Crystal & Space group & Case & Functional & Result \\
\hline
La₂Pt₃Sn & P6₃/mmc & indium incorporated on the tin sublattice (InSn), 1/6 substitution & r2SCAN+SOC & electronic DOS in a window of about ±0.4 eV centered on the Fermi energy 0.672 states/eV per atom \\
Ti₅Ge (100) surface & Cmmm & slab thickness = 5.8 Å & DFT (PBEsol) & electronic DOS in a window of about ±0.2 eV centered on the Fermi energy 1.294 states/eV per atom \\